First-principles data

With HSE06, we obtain for α-ditin pyrophosphate (space group P21/c, no. 14) a calculated VBM–CBM gap of 4.47 eV.
Calculations on Rh5Ir (space group P4/mmm, no. 123) with r2SCAN yield a first-neighbor distance r(Rh–Rh) of 2.68 Å and a shortest Rh–Ir distance of 2.69 Å.